Simulation summary

Task: estimate the r2SCAN meta-GGA result for La6CoRh2Pd (R3).
Answer: E$_{f}$ -0.47 eV per atom